First-principles data

With GGA-PBE, we obtain for Co2RhNiP2 [P-62m] a largest spin moment on one atom of 0.453 μB. Calculations on MgMnF4 [Cmmm] with HSE yield a largest spin moment on one atom of 4.651 μB. With r²SCAN, we obtain for monoclinic AuFeV2O7 [C2] a largest spin moment on one atom of 4.102 μB. Calculations on orthorhombic KLaCrO3 [Imm2] (using the KYCrO3 cell parameters) with HSE yield a largest spin moment on one atom of 2.712 μB. Calculations on rhombohedral MgNiTi2O6 [R3] ((0001) biaxial strain, ε = +1%) with GGA-PBEsol yield a largest spin moment on one atom of 1.499 μB, an energy relative to the unstrained cell of 2.392 meV/atom and a mean in-plane stress, positive in tension of 3.972 GPa. Calculations on orthorhombic KRb3Ni2O4 [Amm2] ((001) biaxial strain, ε = +2.4%) with GGA-PBE yield a largest spin moment on one atom of 1.181 μB, an energy relative to the unstrained cell of 3.142 meV/atom and a mean in-plane stress, positive in tension of 0.880 GPa. Calculations on cubic CaNi3Pt4O12 [Im-3] with PBE+U yield a largest spin moment on one atom of 1.760 μB. Calculations on tetragonal Sr2YCr3O8 [P4/mmm] with PBE+U yield a largest spin moment on one atom of 2.840 μB. With LAK, we obtain for trigonal ordered MnSe0.5Te0.5 [P3m1] (remark: not the ground state) a largest spin moment on one atom of 4.528 μB. With GGA-PBE, we obtain for orthorhombic Cr3V2Si3 [Ibam] a largest spin moment on one atom of 0.000 μB. Calculations on weberite Na2NiGaF7 with PBE+U yield a largest spin moment on one atom of 1.840 μB. With GGA-PBE, we obtain for cubic Cr4GeS8 [F-43m] (using the V4GeS8 cell parameters) a largest spin moment on one atom of 2.465 μB. Calculations on CsRb2NiF6 [R-3] with PBE+U yield a largest spin moment on one atom of 2.330 μB. With vdW-DF2, we obtain for orthorhombic TiHf2NbO8 [Cmm2] (shear strain of +1.5% between the [001] and [100] directions) a largest spin moment on one atom of 0.440 μB. With AM05, we obtain for KLaRu2O6 [P4/mmm] (+3.6% shear strain between [110] and [001]) (remark: doubtful) a largest spin moment on one atom of 0.003 μB. Calculations on cubic Fe5ZnO8 [F-43m] ([110] axis strained by +2.4%, remaining dimensions unchanged) with GGA-PBE yield a largest spin moment on one atom of 3.835 μB, an energy relative to the unstrained cell of 4.399 meV/atom and a uniaxial stress, positive in tension of 5.724 GPa.